Relaxed structures from a DFT study of NaCl (Fm-3m); in tension along [110]

They can include metastable forms, forms that only their symmetry keeps from distorting, and reference structures, such as a clean host or a free molecule. Many lattices were held, and may come from another functional.

The crystal (NaCl), relaxed in r2SCAN with its tensile strain held at 1% and its other strains free:
{"group": "Immm", "cell": {"a": 3.941, "b": 3.997, "c": 5.589}, "sites": [["Cl", "2c", 0, 0, 0.5], ["Na", "2a", 0, 0, 0]]}

The crystal (NaCl), relaxed in r2SCAN with its tensile strain held at 2.5% and its other strains free:
{"group": "Immm", "cell": {"a": 3.921, "b": 4.057, "c": 5.579}, "sites": [["Cl", "2c", 0, 0, 0.5], ["Na", "2a", 0, 0, 0]]}

The crystal (NaCl), relaxed in r2SCAN with its tensile strain held at 5% and its other strains free:
{"group": "Immm", "cell": {"a": 3.89, "b": 4.156, "c": 5.562}, "sites": [["Cl", "2c", 0, 0, 0.5], ["Na", "2a", 0, 0, 0]]}

The crystal (NaCl), relaxed in r2SCAN with its tensile strain held at 7.5% and its other strains free:
{"group": "Immm", "cell": {"a": 3.857, "b": 4.255, "c": 5.539}, "sites": [["Cl", "2c", 0, 0, 0.5], ["Na", "2a", 0, 0, 0]]}

The crystal (NaCl), relaxed in r2SCAN with its tensile strain held at 10% and its other strains free:
{"group": "Immm", "cell": {"a": 3.833, "b": 4.354, "c": 5.515}, "sites": [["Cl", "2c", 0, 0, 0.5], ["Na", "2a", 0, 0, 0]]}

The crystal (NaCl), relaxed in r2SCAN with its tensile strain held at 12.5% and its other strains free:
{"group": "Immm", "cell": {"a": 3.817, "b": 4.453, "c": 5.49}, "sites": [["Cl", "2c", 0, 0, 0.5], ["Na", "2a", 0, 0, 0]]}

The crystal (NaCl), relaxed in r2SCAN with its tensile strain held at 15% and its other strains free:
{"group": "Immm", "cell": {"a": 3.807, "b": 4.552, "c": 5.468}, "sites": [["Cl", "2c", 0, 0, 0.5], ["Na", "2a", 0, 0, 0]]}

The crystal (NaCl), relaxed in r2SCAN with its tensile strain held at 17.5% and its other strains free:
{"group": "Immm", "cell": {"a": 3.797, "b": 4.65, "c": 5.44}, "sites": [["Cl", "2c", 0, 0, 0.5], ["Na", "2a", 0, 0, 0]]}

The crystal (NaCl), relaxed in r2SCAN with its tensile strain held at 20% and its other strains free:
{"group": "Immm", "cell": {"a": 3.796, "b": 4.749, "c": 5.413}, "sites": [["Cl", "2c", 0, 0, 0.5], ["Na", "2a", 0, 0, 0]]}

The crystal (NaCl), relaxed in r2SCAN with its tensile strain held at 18.75% and its other strains free:
{"group": "Immm", "cell": {"a": 3.795, "b": 4.7, "c": 5.428}, "sites": [["Cl", "2c", 0, 0, 0.5], ["Na", "2a", 0, 0, 0]]}

The crystal (NaCl), relaxed in r2SCAN with its tensile strain held at 18.12% and its other strains free:
{"group": "Immm", "cell": {"a": 3.796, "b": 4.675, "c": 5.433}, "sites": [["Cl", "2c", 0, 0, 0.5], ["Na", "2a", 0, 0, 0]]}

The crystal (NaCl), relaxed in r2SCAN with its tensile strain held at 22.5% and its other strains free:
{"group": "Immm", "cell": {"a": 3.793, "b": 4.848, "c": 5.389}, "sites": [["Cl", "2c", 0, 0, 0.5], ["Na", "2a", 0, 0, 0]]}

The crystal (NaCl), relaxed in r2SCAN with its tensile strain held at 25% and its other strains free:
{"group": "Immm", "cell": {"a": 3.793, "b": 4.947, "c": 5.365}, "sites": [["Cl", "2c", 0, 0, 0.5], ["Na", "2a", 0, 0, 0]]}

The crystal (NaCl), relaxed in r2SCAN with its tensile strain held at 27.5% and its other strains free:
{"group": "Immm", "cell": {"a": 3.8, "b": 5.046, "c": 5.345}, "sites": [["Cl", "2c", 0, 0, 0.5], ["Na", "2a", 0, 0, 0]]}

The crystal (NaCl), relaxed in r2SCAN with its tensile strain held at 26.25% and its other strains free:
{"group": "Immm", "cell": {"a": 3.797, "b": 4.997, "c": 5.357}, "sites": [["Cl", "2c", 0, 0, 0.5], ["Na", "2a", 0, 0, 0]]}

The crystal (NaCl), relaxed in r2SCAN with its tensile strain held at 25.62% and its other strains free:
{"group": "Immm", "cell": {"a": 3.796, "b": 4.972, "c": 5.362}, "sites": [["Cl", "2c", 0, 0, 0.5], ["Na", "2a", 0, 0, 0]]}

The crystal (NaCl), relaxed in r2SCAN with its tensile strain held at 32.5% and its other strains free:
{"group": "Immm", "cell": {"a": 3.823, "b": 5.244, "c": 5.303}, "sites": [["Cl", "2c", 0, 0, 0.5], ["Na", "2a", 0, 0, 0]]}

The crystal (NaCl), relaxed in r2SCAN with its tensile strain held at 35% and its other strains free:
{"group": "Immm", "cell": {"a": 3.835, "b": 5.288, "c": 5.343}, "sites": [["Cl", "2d", 0, 0.5, 0], ["Na", "2a", 0, 0, 0]]}

The crystal (NaCl), relaxed in r2SCAN with its tensile strain held at 37.5% and its other strains free:
{"group": "Immm", "cell": {"a": 3.854, "b": 5.268, "c": 5.442}, "sites": [["Cl", "2d", 0, 0.5, 0], ["Na", "2a", 0, 0, 0]]}

The crystal (NaCl), relaxed in r2SCAN with its tensile strain held at 30% and its other strains free:
{"group": "Immm", "cell": {"a": 3.808, "b": 5.145, "c": 5.324}, "sites": [["Cl", "2c", 0, 0, 0.5], ["Na", "2a", 0, 0, 0]]}

The crystal (NaCl), relaxed in r2SCAN with its tensile strain held at 28.75% and its other strains free:
{"group": "Immm", "cell": {"a": 3.805, "b": 5.096, "c": 5.335}, "sites": [["Cl", "2c", 0, 0, 0.5], ["Na", "2a", 0, 0, 0]]}

The crystal (NaCl), relaxed in r2SCAN with its tensile strain held at 28.12% and its other strains free:
{"group": "Immm", "cell": {"a": 3.803, "b": 5.071, "c": 5.34}, "sites": [["Cl", "2c", 0, 0, 0.5], ["Na", "2a", 0, 0, 0]]}

The crystal (NaCl), relaxed in PBEsol with its tensile strain held at 1% and its other strains free:
{"group": "Immm", "cell": {"a": 3.952, "b": 4.007, "c": 5.604}, "sites": [["Cl", "2c", 0, 0, 0.5], ["Na", "2a", 0, 0, 0]]}

The crystal (NaCl), relaxed in PBEsol with its tensile strain held at 2.5% and its other strains free:
{"group": "Immm", "cell": {"a": 3.924, "b": 4.066, "c": 5.593}, "sites": [["Cl", "2c", 0, 0, 0.5], ["Na", "2a", 0, 0, 0]]}

The crystal (NaCl), relaxed in PBEsol with its tensile strain held at 5% and its other strains free:
{"group": "Immm", "cell": {"a": 3.891, "b": 4.165, "c": 5.571}, "sites": [["Cl", "2c", 0, 0, 0.5], ["Na", "2a", 0, 0, 0]]}

The crystal (NaCl), relaxed in PBEsol with its tensile strain held at 7.5% and its other strains free:
{"group": "Immm", "cell": {"a": 3.861, "b": 4.265, "c": 5.548}, "sites": [["Cl", "2c", 0, 0, 0.5], ["Na", "2a", 0, 0, 0]]}

The crystal (NaCl), relaxed in PBEsol with its tensile strain held at 10% and its other strains free:
{"group": "Immm", "cell": {"a": 3.836, "b": 4.364, "c": 5.522}, "sites": [["Cl", "2c", 0, 0, 0.5], ["Na", "2a", 0, 0, 0]]}

The crystal (NaCl), relaxed in PBEsol with its tensile strain held at 12.5% and its other strains free:
{"group": "Immm", "cell": {"a": 3.816, "b": 4.463, "c": 5.494}, "sites": [["Cl", "2c", 0, 0, 0.5], ["Na", "2a", 0, 0, 0]]}

The crystal (NaCl), relaxed in PBEsol with its tensile strain held at 15% and its other strains free:
{"group": "Immm", "cell": {"a": 3.803, "b": 4.562, "c": 5.469}, "sites": [["Cl", "2c", 0, 0, 0.5], ["Na", "2a", 0, 0, 0]]}

The crystal (NaCl), relaxed in PBEsol with its tensile strain held at 17.5% and its other strains free:
{"group": "Immm", "cell": {"a": 3.792, "b": 4.661, "c": 5.438}, "sites": [["Cl", "2c", 0, 0, 0.5], ["Na", "2a", 0, 0, 0]]}

The crystal (NaCl), relaxed in PBEsol with its tensile strain held at 20% and its other strains free:
{"group": "Immm", "cell": {"a": 3.787, "b": 4.76, "c": 5.417}, "sites": [["Cl", "2c", 0, 0, 0.5], ["Na", "2a", 0, 0, 0]]}

The crystal (NaCl), relaxed in PBEsol with its tensile strain held at 22.5% and its other strains free:
{"group": "Immm", "cell": {"a": 3.786, "b": 4.86, "c": 5.39}, "sites": [["Cl", "2c", 0, 0, 0.5], ["Na", "2a", 0, 0, 0]]}

The crystal (NaCl), relaxed in PBEsol with its tensile strain held at 25% and its other strains free:
{"group": "Immm", "cell": {"a": 3.789, "b": 4.959, "c": 5.366}, "sites": [["Cl", "2c", 0, 0, 0.5], ["Na", "2a", 0, 0, 0]]}

The crystal (NaCl), relaxed in PBEsol with its tensile strain held at 27.5% and its other strains free:
{"group": "Immm", "cell": {"a": 3.796, "b": 5.058, "c": 5.339}, "sites": [["Cl", "2c", 0, 0, 0.5], ["Na", "2a", 0, 0, 0]]}

The crystal (NaCl), relaxed in PBEsol with its tensile strain held at 32.5% and its other strains free:
{"group": "Immm", "cell": {"a": 3.819, "b": 5.256, "c": 5.295}, "sites": [["Cl", "2c", 0, 0, 0.5], ["Na", "2a", 0, 0, 0]]}

The crystal (NaCl), relaxed in PBEsol with its tensile strain held at 35% and its other strains free:
{"group": "Immm", "cell": {"a": 3.833, "b": 5.276, "c": 5.355}, "sites": [["Cl", "2d", 0, 0.5, 0], ["Na", "2a", 0, 0, 0]]}

The crystal (NaCl), relaxed in PBEsol with its tensile strain held at 37.5% and its other strains free:
{"group": "Immm", "cell": {"a": 3.852, "b": 5.256, "c": 5.455}, "sites": [["Cl", "2d", 0, 0.5, 0], ["Na", "2a", 0, 0, 0]]}

The crystal (NaCl), relaxed in PBEsol with its tensile strain held at 30% and its other strains free:
{"group": "Immm", "cell": {"a": 3.805, "b": 5.157, "c": 5.317}, "sites": [["Cl", "2c", 0, 0, 0.5], ["Na", "2a", 0, 0, 0]]}

The crystal (NaCl), relaxed in RPBE with its tensile strain held at 1% and its other strains free:
{"group": "Immm", "cell": {"a": 4.125, "b": 4.177, "c": 5.837}, "sites": [["Cl", "2c", 0, 0, 0.5], ["Na", "2a", 0, 0, 0]]}

The crystal (NaCl), relaxed in RPBE with its tensile strain held at 2.5% and its other strains free:
{"group": "Immm", "cell": {"a": 4.11, "b": 4.239, "c": 5.815}, "sites": [["Cl", "2c", 0, 0, 0.5], ["Na", "2a", 0, 0, 0]]}

The crystal (NaCl), relaxed in RPBE with its tensile strain held at 5% and its other strains free:
{"group": "Immm", "cell": {"a": 4.093, "b": 4.343, "c": 5.779}, "sites": [["Cl", "2c", 0, 0, 0.5], ["Na", "2a", 0, 0, 0]]}

The crystal (NaCl), relaxed in RPBE with its tensile strain held at 7.5% and its other strains free:
{"group": "Immm", "cell": {"a": 4.083, "b": 4.446, "c": 5.732}, "sites": [["Cl", "2c", 0, 0, 0.5], ["Na", "2a", 0, 0, 0]]}

The crystal (NaCl), relaxed in RPBE with its tensile strain held at 10% and its other strains free:
{"group": "Immm", "cell": {"a": 4.078, "b": 4.549, "c": 5.696}, "sites": [["Cl", "2c", 0, 0, 0.5], ["Na", "2a", 0, 0, 0]]}

The crystal (NaCl), relaxed in RPBE with its tensile strain held at 12.5% and its other strains free:
{"group": "Immm", "cell": {"a": 4.074, "b": 4.653, "c": 5.653}, "sites": [["Cl", "2c", 0, 0, 0.5], ["Na", "2a", 0, 0, 0]]}

The crystal (NaCl), relaxed in RPBE with its tensile strain held at 15% and its other strains free:
{"group": "Immm", "cell": {"a": 4.074, "b": 4.756, "c": 5.618}, "sites": [["Cl", "2c", 0, 0, 0.5], ["Na", "2a", 0, 0, 0]]}

The crystal (NaCl), relaxed in RPBE with its tensile strain held at 17.5% and its other strains free:
{"group": "Immm", "cell": {"a": 4.081, "b": 4.86, "c": 5.584}, "sites": [["Cl", "2c", 0, 0, 0.5], ["Na", "2a", 0, 0, 0]]}

The crystal (NaCl), relaxed in RPBE with its tensile strain held at 16.25% and its other strains free:
{"group": "Immm", "cell": {"a": 4.077, "b": 4.808, "c": 5.601}, "sites": [["Cl", "2c", 0, 0, 0.5], ["Na", "2a", 0, 0, 0]]}

The crystal (NaCl), relaxed in RPBE with its tensile strain held at 15.62% and its other strains free:
{"group": "Immm", "cell": {"a": 4.076, "b": 4.782, "c": 5.61}, "sites": [["Cl", "2c", 0, 0, 0.5], ["Na", "2a", 0, 0, 0]]}

The crystal (NaCl), relaxed in RPBE with its tensile strain held at 16.88% and its other strains free:
{"group": "Immm", "cell": {"a": 4.079, "b": 4.834, "c": 5.592}, "sites": [["Cl", "2c", 0, 0, 0.5], ["Na", "2a", 0, 0, 0]]}

The crystal (NaCl), relaxed in RPBE with its tensile strain held at 20% and its other strains free:
{"group": "Immm", "cell": {"a": 4.09, "b": 4.963, "c": 5.549}, "sites": [["Cl", "2c", 0, 0, 0.5], ["Na", "2a", 0, 0, 0]]}

The crystal (NaCl), relaxed in RPBE with its tensile strain held at 18.75% and its other strains free:
{"group": "Immm", "cell": {"a": 4.086, "b": 4.911, "c": 5.566}, "sites": [["Cl", "2c", 0, 0, 0.5], ["Na", "2a", 0, 0, 0]]}

The crystal (NaCl), relaxed in RPBE with its tensile strain held at 18.12% and its other strains free:
{"group": "Immm", "cell": {"a": 4.084, "b": 4.885, "c": 5.575}, "sites": [["Cl", "2c", 0, 0, 0.5], ["Na", "2a", 0, 0, 0]]}

The crystal (NaCl), relaxed in RPBE with its tensile strain held at 19.38% and its other strains free:
{"group": "Immm", "cell": {"a": 4.089, "b": 4.937, "c": 5.557}, "sites": [["Cl", "2c", 0, 0, 0.5], ["Na", "2a", 0, 0, 0]]}

The crystal (NaCl), relaxed in RPBE with its tensile strain held at 22.5% and its other strains free:
{"group": "Immm", "cell": {"a": 4.104, "b": 5.066, "c": 5.515}, "sites": [["Cl", "2c", 0, 0, 0.5], ["Na", "2a", 0, 0, 0]]}

The crystal (NaCl), relaxed in RPBE with its tensile strain held at 21.25% and its other strains free:
{"group": "Immm", "cell": {"a": 4.098, "b": 5.015, "c": 5.531}, "sites": [["Cl", "2c", 0, 0, 0.5], ["Na", "2a", 0, 0, 0]]}

The crystal (NaCl), relaxed in RPBE with its tensile strain held at 20.62% and its other strains free:
{"group": "Immm", "cell": {"a": 4.095, "b": 4.989, "c": 5.54}, "sites": [["Cl", "2c", 0, 0, 0.5], ["Na", "2a", 0, 0, 0]]}

The crystal (NaCl), relaxed in RPBE with its tensile strain held at 21.88% and its other strains free:
{"group": "Immm", "cell": {"a": 4.105, "b": 5.041, "c": 5.523}, "sites": [["Cl", "2c", 0, 0, 0.5], ["Na", "2a", 0, 0, 0]]}

The crystal (NaCl), relaxed in RPBE with its tensile strain held at 23.75% and its other strains free:
{"group": "Immm", "cell": {"a": 4.118, "b": 5.118, "c": 5.5}, "sites": [["Cl", "2c", 0, 0, 0.5], ["Na", "2a", 0, 0, 0]]}

The crystal (NaCl), relaxed in RPBE with its tensile strain held at 23.13% and its other strains free:
{"group": "Immm", "cell": {"a": 4.114, "b": 5.092, "c": 5.507}, "sites": [["Cl", "2c", 0, 0, 0.5], ["Na", "2a", 0, 0, 0]]}

The crystal (NaCl), relaxed in RPBE with its tensile strain held at 24.37% and its other strains free:
{"group": "Immm", "cell": {"a": 4.123, "b": 5.144, "c": 5.492}, "sites": [["Cl", "2c", 0, 0, 0.5], ["Na", "2a", 0, 0, 0]]}

The crystal (NaCl), relaxed in RPBE with its tensile strain held at 27.5% and its other strains free:
{"group": "Immm", "cell": {"a": 4.151, "b": 5.273, "c": 5.454}, "sites": [["Cl", "2c", 0, 0, 0.5], ["Na", "2a", 0, 0, 0]]}

The crystal (NaCl), relaxed in RPBE with its tensile strain held at 30% and its other strains free:
{"group": "Immm", "cell": {"a": 4.18, "b": 5.377, "c": 5.425}, "sites": [["Cl", "2c", 0, 0, 0.5], ["Na", "2a", 0, 0, 0]]}

The crystal (NaCl), relaxed in RPBE with its tensile strain held at 32.5% and its other strains free:
{"group": "Immm", "cell": {"a": 4.206, "b": 5.404, "c": 5.48}, "sites": [["Cl", "2d", 0, 0.5, 0], ["Na", "2a", 0, 0, 0]]}

The crystal (NaCl), relaxed in RPBE with its tensile strain held at 25% and its other strains free:
{"group": "Immm", "cell": {"a": 4.124, "b": 5.17, "c": 5.486}, "sites": [["Cl", "2c", 0, 0, 0.5], ["Na", "2a", 0, 0, 0]]}
